First-principles data

the gas-phase dissociative ionization e⁻ + SiCl2(OH) → SiCl2 + OH⁺ + 2 e⁻ | ωB97M-V//ωB97X-D3(BJ) (remark: not checked against measurements) | 0 K thermochemical limit for the reaction 16.37 eV
β-Si3N4(0001) with 6.0 NH2 and 6.0 NH per nm², band of the symmetric N-H stretch of weakly hydrogen-bonded NH2 bonded to Si (5 modes per cell) at the reacting site before the step N-H* + Hf(NEtMe)4 → N-Hf(NEtMe)3* + HNEtMe, 1.5 nm² cell | GGA-PBEsol | mean bond distance of the stretching bonds 1.023 Å